{"formula": "Ir2PdZn4", "sg": "I4/mmm", "xc": "r2SCAN", "width of the hyperbolic region [eV]": 0.00, "mean imaginary dielectric constant ε₂ due to interband transitions at wavelengths of 800 to 2500 nm": 33}
{"formula": "Zn5In", "sg": "Cmmm", "xc": "r2SCAN", "width of the hyperbolic region [eV]": 0.00, "mean imaginary dielectric constant ε₂ due to interband transitions at wavelengths of 800 to 2500 nm": 13}
{"formula": "Ti6RuTe2", "sg": "P-62m", "xc": "r2SCAN", "width of the hyperbolic region [eV]": 0.00, "mean imaginary dielectric constant ε₂ due to interband transitions at wavelengths of 800 to 2500 nm": 41}
{"formula": "Pd5InAl2", "sg": "I4/mmm", "xc": "r2SCAN", "width of the hyperbolic region [eV]": 0.00, "mean imaginary dielectric constant ε₂ due to interband transitions at wavelengths of 800 to 2500 nm": 26}
{"formula": "BaMgAu2Al2", "sg": "P-3m1", "xc": "r2SCAN", "width of the hyperbolic region [eV]": 0.43, "mean imaginary dielectric constant ε₂ due to interband transitions at wavelengths of 800 to 2500 nm": 20}
{"formula": "BaMgCu2", "sg": "R-3m", "xc": "r2SCAN", "width of the hyperbolic region [eV]": 0.00, "mean imaginary dielectric constant ε₂ due to interband transitions at wavelengths of 800 to 2500 nm": 25}
{"formula": "Sr2Zn4In3Sn", "sg": "P-4m2", "xc": "r2SCAN", "width of the hyperbolic region [eV]": 0.00, "mean imaginary dielectric constant ε₂ due to interband transitions at wavelengths of 800 to 2500 nm": 23}
{"formula": "YAu8Ga2", "sg": "C2/m", "xc": "r2SCAN", "width of the hyperbolic region [eV]": 0.00, "mean imaginary dielectric constant ε₂ due to interband transitions at wavelengths of 800 to 2500 nm": 48}
{"formula": "Mg8Ni2Pt", "sg": "C2/m", "xc": "r2SCAN", "width of the hyperbolic region [eV]": 0.00, "mean imaginary dielectric constant ε₂ due to interband transitions at wavelengths of 800 to 2500 nm": 37}
{"formula": "LiNi6Si6", "sg": "P6/mmm", "xc": "r2SCAN", "width of the hyperbolic region [eV]": 0.00, "mean imaginary dielectric constant ε₂ due to interband transitions at wavelengths of 800 to 2500 nm": 33}
{"formula": "NdMg2Cu9", "sg": "P63/mmc", "xc": "r2SCAN", "width of the hyperbolic region [eV]": 0.00, "mean imaginary dielectric constant ε₂ due to interband transitions at wavelengths of 800 to 2500 nm": 60}
{"formula": "SrIn2Sn3", "sg": "C2/c", "xc": "r2SCAN", "width of the hyperbolic region [eV]": 0.00, "mean imaginary dielectric constant ε₂ due to interband transitions at wavelengths of 800 to 2500 nm": 69}
{"formula": "BaCaPd2", "sg": "R-3m", "xc": "r2SCAN", "width of the hyperbolic region [eV]": 0.00, "mean imaginary dielectric constant ε₂ due to interband transitions at wavelengths of 800 to 2500 nm": 30}
{"formula": "YScCu2Ga2", "sg": "P-3m1", "xc": "r2SCAN", "width of the hyperbolic region [eV]": 0.00, "mean imaginary dielectric constant ε₂ due to interband transitions at wavelengths of 800 to 2500 nm": 34}
{"formula": "CaCu6Zn6", "sg": "Immm", "xc": "r2SCAN", "width of the hyperbolic region [eV]": 0.00, "mean imaginary dielectric constant ε₂ due to interband transitions at wavelengths of 800 to 2500 nm": 65}
{"formula": "Y5AgAl2", "sg": "I4/mcm", "xc": "r2SCAN", "width of the hyperbolic region [eV]": 0.00, "mean imaginary dielectric constant ε₂ due to interband transitions at wavelengths of 800 to 2500 nm": 42}
{"formula": "Pt3Zn2Ga", "sg": "P-3m1", "xc": "r2SCAN", "width of the hyperbolic region [eV]": 0.00, "mean imaginary dielectric constant ε₂ due to interband transitions at wavelengths of 800 to 2500 nm": 10}
{"formula": "Ir2Al3", "sg": "P-3m1", "xc": "r2SCAN", "width of the hyperbolic region [eV]": 0.00, "mean imaginary dielectric constant ε₂ due to interband transitions at wavelengths of 800 to 2500 nm": 22}
{"formula": "YAuZn3", "sg": "Cmcm", "xc": "r2SCAN", "width of the hyperbolic region [eV]": 0.00, "mean imaginary dielectric constant ε₂ due to interband transitions at wavelengths of 800 to 2500 nm": 39}
{"formula": "BaPdAl", "sg": "P4/nmm", "xc": "r2SCAN+rVV10", "width of the hyperbolic region [eV]": 0.00, "mean imaginary dielectric constant ε₂ due to interband transitions at wavelengths of 800 to 2500 nm": 29}
{"formula": "Mg7Au2Ga", "sg": "P3m1", "xc": "r2SCAN", "width of the hyperbolic region [eV]": 0.00, "mean imaginary dielectric constant ε₂ due to interband transitions at wavelengths of 800 to 2500 nm": 38}
{"formula": "Ta2W5Mo5", "sg": "C2/m", "xc": "r2SCAN", "width of the hyperbolic region [eV]": 0.00, "mean imaginary dielectric constant ε₂ due to interband transitions at wavelengths of 800 to 2500 nm": 32}
{"formula": "Mg3Al", "sg": "Imm2", "xc": "r2SCAN", "width of the hyperbolic region [eV]": 0.00, "mean imaginary dielectric constant ε₂ due to interband transitions at wavelengths of 800 to 2500 nm": 79}
{"formula": "V6Mo5Ni", "sg": "Immm", "xc": "r2SCAN", "width of the hyperbolic region [eV]": 0.00, "mean imaginary dielectric constant ε₂ due to interband transitions at wavelengths of 800 to 2500 nm": 79}
{"formula": "BaAg3Sn", "sg": "I4mm", "xc": "r2SCAN", "width of the hyperbolic region [eV]": 0.00, "mean imaginary dielectric constant ε₂ due to interband transitions at wavelengths of 800 to 2500 nm": 28}
{"formula": "Sc2Rh3Al", "sg": "P4/mmm", "xc": "r2SCAN", "width of the hyperbolic region [eV]": 0.00, "mean imaginary dielectric constant ε₂ due to interband transitions at wavelengths of 800 to 2500 nm": 44}
{"formula": "Ca3Cu8Zn", "sg": "R3m", "xc": "r2SCAN", "width of the hyperbolic region [eV]": 0.00, "mean imaginary dielectric constant ε₂ due to interband transitions at wavelengths of 800 to 2500 nm": 46}
{"formula": "Y3Mg3IrCuAu", "sg": "P-6", "xc": "r2SCAN", "width of the hyperbolic region [eV]": 0.00, "mean imaginary dielectric constant ε₂ due to interband transitions at wavelengths of 800 to 2500 nm": 40}
{"formula": "TbMgNi", "sg": "Cmcm", "xc": "r2SCAN", "width of the hyperbolic region [eV]": 0.00, "mean imaginary dielectric constant ε₂ due to interband transitions at wavelengths of 800 to 2500 nm": 35}
{"formula": "Ta2NbMo5", "sg": "I4/mmm", "xc": "r2SCAN", "width of the hyperbolic region [eV]": 0.00, "mean imaginary dielectric constant ε₂ due to interband transitions at wavelengths of 800 to 2500 nm": 33}
{"formula": "HfZr2Zn2", "sg": "P4/mbm", "xc": "r2SCAN", "width of the hyperbolic region [eV]": 0.00, "mean imaginary dielectric constant ε₂ due to interband transitions at wavelengths of 800 to 2500 nm": 31}
{"formula": "Sr2Au3Al4Ge", "sg": "P-4m2", "xc": "r2SCAN", "width of the hyperbolic region [eV]": 0.00, "mean imaginary dielectric constant ε₂ due to interband transitions at wavelengths of 800 to 2500 nm": 40}